Simulation summary

Crystal; Space group; Case; Functional; Remark; Result; expt.
InBi; Cmce, no. 64; neutral antisite Bi on the In sublattice, 32-atom host supercell; PBEsol; -; DOS near EF (about ±0.4 eV) 0.561 states/eV per atom; -
KLiCu2Cl4; I222; (001) surface, 12.0 Å film; HISS; -; calculated E_gap 4.60 eV; -
MnCu4ZnAl2; P4/mmm, no. 123; Hg dopant on an Al site (next to 8 Cu and 4 Mn), 1-in-8 replacement; optPBE-vdW; -; "DOS near EF (about ±0.4 eV) 0.390 states/eV per atom; DOS spin polarization near EF -24.28 %; total magnetic moment per cell 12.87 μ_B; highest spin moment of any atom 3.205 μ_B"; -
HfTa2MoC4; I-4m2; -; PBEsol; -; "second-order elastic constant C33 717.6 GPa; second-order elastic constant C44 170.6 GPa; VRH Poisson's ratio 0.229"; -
Bi2Ge3O9; P63/m, no. 176; B dopant on a Ge site, 1-in-6 replacement; PBEsol; -; substitution energy 0.05 eV; -
FeAlO4; I41md, no. 109; -; r2SCANh; not the ground state; "calculated widest gap in the density of states around EF 0.641 eV; calculated gap between the highest occupied and lowest unoccupied levels 0.641 eV; highest spin moment of any atom 2.398 μ_B"; -
LiBaP; P-6m2, no. 187; La dopant on a Ba site, 1-in-8 replacement; r2SCAN; -; "lattice parameter a 4.384 Å; c-axis length 4.469 Å; ⟨d⟩ from the doped site to its 12 NNs 3.306 Å; ΔV/V (per-atom volumes) -2.483 %"; -
MgLa12In3; P4/mmm; -; r2SCAN; -; formation energy per atom -0.30 eV/atom; -
chalcopyrite ZnGeAs2; I-42d; Te substituting for Zn, 1 in 8; HSE06; -; "calculated widest gap in the density of states around EF 0.552 eV; calculated gap between the highest occupied and lowest unoccupied levels 0.552 eV"; undoped ZnGeAs2 (chalcopyrite, I-42d): band gap 1.15 eV (300 K)
Ta2BSe2; R-3m, no. 166; sheet, 2L; HSE06+D3(BJ); -; calculated E_gap 0.00 eV; -
Ir3PtGa4; P4/mmm, no. 123; Ge dopant on a Ga site (14-fold site), 1-in-16 replacement; SevenNet-l3i5 (machine-learned potential); -; substitution energy 0.84 eV; -
Nb6CP2; C2/m, no. 12; -; PBEsol; -; formation energy per atom -0.80 eV/atom; -
BiIn2SbTe6; -; sheet; r2SCAN+rVV10; doubtful; electron affinity (EA) 4.67 eV; -
ScMnFe4; F-43m, no. 216; -; HSEsol; -; "DOS near EF (about ±0.4 eV) 0.664 states/eV per atom; DOS spin polarization near EF -66.49 %; highest spin moment of any atom 4.047 μ_B"; -
Au12Cu3Zn; P4/mmm; neutral Au vacancy (site 4 of 5), 32-atom cell; r2SCAN; -; DOS near EF (about ±0.4 eV) 0.282 states/eV per atom; -
La4Cu2O; I4/mmm; (100) surface, 9.8 Å film; r2SCAN; -; calculated E_gap 0.00 eV; -
AgAsO3; R-3, no. 148; (10-11)-oriented surface, 12.4 Å slab; LDA; doubtful: it includes the strain energy of another functional's geometry; surface energy 0.72 J m⁻²; -
Ag6BiSbS4Se4; P1, no. 1; -; PBEsol; -; "DOS near EF (about ±0.4 eV) 0.429 states/eV per atom; Ag3SbS2Se2–Ag3BiS2Se2 mixing energy (C2 endmembers as reference) 5.156 meV atom⁻¹"; -
InGa5PAs5; P2, no. 3; Fe dopant on a Ga site (site 2 of 3), 1-in-10 replacement; PBEsol; doubtful: the moment doesn't fit the electron count, so bands are partly filled on this k-mesh; "total magnetic moment per cell 3.182 μ_B; highest spin moment of any atom 2.570 μ_B"; -
HfNb2CN2; I4mm, no. 107; -; HISS; -; DOS near EF (about ±0.4 eV) 0.203 states/eV per atom; -
SrCu2O3; Cmmm; Ce substituting for Sr, 1 in 6; r2SCAN; -; substitution energy -2.05 eV; -
SrLaIr2Ga2; P-3m1, no. 164; Cu dopant on an Ir site, 1-in-8 replacement; MACE-MPA-0 (machine-learned potential); -; substitution energy 0.75 eV; -
Ba5Nb4O15; P-3m1, no. 164; Na dopant on a Ba site (site 3 of 3), 1-in-5 replacement; r2SCAN; -; "lattice parameter a 5.799 Å; c-axis length 11.85 Å; ⟨d⟩ from the doped site to its 12 NNs 3.013 Å; ΔV/V (per-atom volumes) -0.124 %"; -
ScAgZn2; Fm-3m; (110) surface, 18.0 Å film; HSE12s; -; calculated E_gap 0.00 eV; -
ScTaCo2Bi2; Pmn21; (110) surface, 7.7 Å film; HSE06; -; "mean distance to the closest neighbouring atom 2.482 Å; distance between the top and bottom atomic planes of the slab 7.037 Å; min. internuclear distance 2.303 Å"; -
BaPd2Al5; Immm, no. 71; (010)-oriented surface, 11.0 Å slab; HSEsol; -; calculated E_gap 0.00 eV; -
Zr5In3; Fmmm; -; r2SCAN; -; formation energy per atom -0.32 eV/atom; -
Mn2Ni3Si; P63/mmc; -; HISS; -; "DOS near EF (about ±0.4 eV) 0.285 states/eV per atom; DOS spin polarization near EF 6.90 %; highest spin moment of any atom 4.236 μ_B"; -
Mg2Pb2Se3Te; P1, no. 1; -; r2SCAN; doubtful; electron effective mass 0.30 m_0; -
Cs3RbSn4Bi4; Cm, no. 8; -; PBEsol; -; formation energy per atom -0.29 eV/atom; -
TiV2Ru; F-43m; -; LDA; -; "DOS near EF (about ±0.2 eV) 1.153 states/eV per atom; mean carrier speed at the Fermi energy 3.782 10⁵ m/s"; -
TaPt3S4Se4; P3m1, no. 156; -; HSE06+D3(BJ); -; DOS near EF (about ±0.4 eV) 0.147 states/eV per atom; -